First-principles data

r2SCAN gives silver diffusing interstitially in tantalum diboride (space group P6/mmm, hexagonal) a magnetic moment of Ag (in the lowest state) of 0 μB, a relaxation volume (in the lowest state) of 26.4 Å³, a shortest Ag-B distance (in the lowest state) of 2.03 Å and a shortest Ag-Ta distance (in the lowest state) of 2.61 Å.